the transition state in the aqueous oxidation of the Ge-H bond of Ge(SiH3)3-H (a cluster model of SiGe) by peracetic acid with HF, 3 further explicit waters, etchant at 1 mol/L, its parts already together, one-step oxidation; at this point: Ge-O forms, H-O forms, Ge-H breaks and O-O breaks; ωB97M-V/SMD//B3LYP-D4 (remark: probably too high, as this functional overestimates saddles with a long O-O bond); Ge-H Wiberg bond order (bond to the leaving group) 0.68; intrinsic atomic orbital charge on the central Ge -0.09 e; intrinsic atomic orbital charge on the leaving H 0.03 e; Ge-O Wiberg bond order (forming bond) 0.11